First-principles data

trigonal InCu2Ni2Pd (P3m1, trigonal) was studied in SevenNet-l3i5 (machine-learned potential) (remark: without LO-TO splitting), where its highest zone-center phonon frequency equals 224 cm-1.
monoclinic TaNb2SiGe5 (C2, monoclinic) ((001) plane strained biaxially by -1.2%) was studied in PBEsol+DMFT, where its largest lasting moment of a d shell in the paramagnet equals 0.072 μB, its largest instantaneous moment of a d shell equals 1.722 μB and its mass enhancement of the quasiparticles equals 1.047.
hexagonal Al6CuRh (P-6m2, hexagonal) was studied in DFT (LDA), where its density of states within about 0.2 eV of the Fermi level equals 0.357 states/eV per atom.
BaGe3Te4 (Pm) (-0.75% biaxial strain in the (100) plane) was studied in DFT-r2SCAN, where its hole mass (harmonic mean over directions) equals 0.336 m_e, its energy relative to the unstrained cell equals 0.396 meV/atom and its mean in-plane stress, positive in tension equals -0.251 GPa.
Within MACE-MPA-0 (machine-learned potential), orthorhombic SnSi5 (C222, orthorhombic) is found to have a lowest optical phonon at the zone centre (negative if imaginary) of 81.10 cm⁻¹.
Within DFT-r2SCAN, trigonal ZrHfSi2C4 (P3m1, trigonal) ((0001) plane strained biaxially by +3%) is found to have a median energy of the optical transitions of 4.612 eV, an energy relative to the unstrained cell of 22.79 meV/atom and a mean in-plane stress, positive in tension of 8.839 GPa.
Zr2WReS8 (Pmm2) was studied in r²SCAN+rVV10, where its density of states within about 0.4 eV of the Fermi level equals 0.361 states/eV per atom.
VMoS2Te2 (R3m) (on the lattice of WMoS2Te2) was studied in rev-vdW-DF2, where its net magnetic moment equals 0.12 μB/atom.
Within DFT-PBEsol, tetragonal AgCrZr2 (P4/mmm, tetragonal) ((001) plane strained biaxially by -2%) is found to have a volume of 17.7 Å³/atom.
trigonal Hf5Ta4 (P-3m1, trigonal) was studied in DFT-HSE06, where its volume equals 20.6 Å³/atom.
Within r²SCAN+rVV10, Ni2GaSnAl (Cm) is found to have a density of states within about 0.4 eV of the Fermi level of 0.234 states/eV per atom and an energy relative to the P2/m order of -13.90 meV/atom.
Within evGW0@r²SCAN, monoclinic Na2CaI4 (C2/m, monoclinic) is found to have a computed smallest direct gap of 6.222 eV.
Within r²SCAN+D4, monoclinic C5H5FBrN (P21/m, monoclinic) (remark: doubtful) is found to have a hole mass (harmonic mean over directions) of 2.571 m_e.
monoclinic TaPb2ScO6 (P21/c, monoclinic) was studied in DFT-r2SCAN (remark: doubtful), where its hole mass (harmonic mean over directions) equals 0.722 m_e.
cubic AgCu7 (Fm-3m, cubic) was studied in DFT-HSE06, where its computed band gap equals 0.00 eV.
monoclinic GaPdCa (P21/c, monoclinic) was studied in MACE-MPA-0 (machine-learned potential), where its bulk modulus equals 47 GPa.